Calculated properties

* ML α-In2Se3 (tetrahedral In down) contacted by IrTe2: r2SCAN+rVV10 with HSE06 band edges (remark: this method failed a lab check: a barrier's change between two contacts, against spectra) ΦBn 0.863 eV, ΦBp 0.675 eV
* Si/a-ScO1.09N0.27 interface: r2SCAN with hybrid band edges (remark: a learned potential made the glass; this method failed its lab check) electron tunneling barrier 1.227 eV
* amorphous Al0.9Si0.1N1.03 on InAlAs2: r2SCAN with hybrid band edges (remark: a learned potential made the glass; this method failed its lab check) electron tunneling barrier 1.183 eV